With r2SCAN, we obtain for barium bromapatite (Ba5(PO4)3Br) an effective hole mass parallel to the ab plane of 14 m_0 and a hole effective mass along the c axis of 4.8 m_0.